DFT results

r2SCAN gives the I_S defect (5-fold site) in triclinic V₂CrS₄ (#2) (substitution level 1/16) (remark: doubtful: it includes the strain energy of another functional's geometry) a ΔE_sub of 1.8 eV. MS-B86bl gives the W_Hf defect in rhombohedral Ti₂ZrHfN₄ (#166) (substitution level 1/4) (remark: doubtful: it includes the strain energy of another functional's geometry) a ΔE_sub of 3.8 eV. r2SCAN gives the Ga_Al defect (site 1 of 3) in orthorhombic Al₄Au₃MgCa₂ (#21) (substitution level 1/12) a ΔE_sub of 0.2 eV. r²SCAN+rVV10 gives the Cl_F defect (site 4 of 5) in monoclinic VZr₂NaF₁₁ (#12) (substitution level 1/22) a ΔE_sub of 2.5 eV. SevenNet-l3i5 (machine-learned potential) gives the Se_Te defect in hexagonal ZnY₆Te₂ (#189) (substitution level 1/6) a ΔE_sub of -0.2 eV. r²SCAN+SOC gives the Ge_In defect in orthorhombic In₂Cu₃Pd₃ (#47) (substitution level 1/8) (remark: doubtful: it includes the strain energy of another functional's geometry) a ΔE_sub of 0.6 eV. PBEsol gives the Cd_In defect in monoclinic In₂Ti₅ (#12) (substitution level 1/8) a ΔE_sub of 0.6 eV. PBEsol gives vanadium on the Ti site (site 2 of 2) in monoclinic SnTi₃C (#12) (substitution level 1/18) a ΔE_sub of 0.8 eV.